Q: What does DFT-r2SCAN give for Tb2W2C3 (C2/m)?
A: The shear modulus G is 115 GPa and the tensile modulus is 285 GPa.

Task: estimate the DFT-PBEsol result for NiAs-type ScTe.
Answer: shear modulus G 38 GPa and tensile modulus 96 GPa

Task: estimate the r²SCAN+U result for MnFe2O4 (Imma).
Answer: shear modulus G 71 GPa and tensile modulus 190 GPa

Task: estimate the DFT-r2SCAN result for NaAlO2 (Pna21).
Answer: shear modulus G 47 GPa and tensile modulus 119 GPa

Q: What does DFT-r2SCAN give for Sc3MgCo2 (P4/mmm)?
A: The shear modulus G is 51 GPa and the tensile modulus is 123 GPa.

Task: estimate the DFT-r2SCAN result for HoTi2Ga4 (I4/mmm) (spin-restricted).
Answer: shear modulus G 62.9 GPa and tensile modulus 158 GPa

Q: What does DFT-r2SCAN give for Ti5Ga3O (P63/mcm)?
A: The shear modulus G is 96 GPa and the tensile modulus is 236 GPa.

Q: What does DFT-r2SCAN give for MnGa6 (P21/m)?
A: The shear modulus G is 25 GPa and the tensile modulus is 67 GPa.

Task: estimate the DFT-r2SCAN result for CaSc2O (P63/mmc) (spin-restricted).
Answer: shear modulus G 17.8 GPa and tensile modulus 48.7 GPa

Q: What does r²SCAN+U give for MgV2O2F6 (P1)?
A: The shear modulus G is 26 GPa and the tensile modulus is 64 GPa.

Q: What does DFT-r2SCAN give for Sc3Au4Zn2 (I4/mmm)?
A: The shear modulus G is 45 GPa and the tensile modulus is 120 GPa.

Q: What does DFT-r2SCAN give for Ti3Tl (I4/mmm)?
A: The shear modulus G is 60 GPa and the tensile modulus is 151 GPa.

Q: What does DFT-r2SCAN give for Pd5InAs (P4/mmm)?
A: The shear modulus G is 59 GPa and the tensile modulus is 157 GPa.

Q: What does r²SCAN+U give for Sr2CoRuO6 (C2/m)?
A: The shear modulus G is 72 GPa and the tensile modulus is 188 GPa.

Task: estimate the r²SCAN+U result for Sr2MnMoO6 (P21/c).
Answer: shear modulus G 63 GPa and tensile modulus 164 GPa

Task: estimate the DFT-r2SCAN result for tetragonal tungsten bronze Ba3Ta5O15.
Answer: shear modulus G 109 GPa and tensile modulus 273 GPa

Q: What does DFT-r2SCAN give for Ba2Sn2Bi (Immm)?
A: The shear modulus G is 18 GPa and the tensile modulus is 45 GPa.

Task: estimate the r²SCAN+U result for RbVF3 (Pm-3m).
Answer: shear modulus G 41 GPa and tensile modulus 104 GPa

Task: estimate the DFT-r2SCAN result for FeRhS4 (P21/c).
Answer: shear modulus G 90 GPa and tensile modulus 222 GPa

Task: estimate the DFT-r2SCAN result for Cs2NaTlF6 (Fm-3m).
Answer: shear modulus G 21 GPa and tensile modulus 54 GPa

Task: estimate the DFT-r2SCAN result for Ca2YBiO6 (R3).
Answer: shear modulus G 62 GPa and tensile modulus 161 GPa

Task: estimate the DFT-r2SCAN result for Hf2CS MAX phase (P63/mmc).
Answer: shear modulus G 130 GPa and tensile modulus 316 GPa

Q: What does DFT-r2SCAN give for HfNi4As2 (P42/mnm)?
A: The shear modulus G is 65 GPa and the tensile modulus is 175 GPa.

Task: estimate the DFT-r2SCAN result for Mn2Fe (I4/mmm).
Answer: shear modulus G 40 GPa and tensile modulus 106 GPa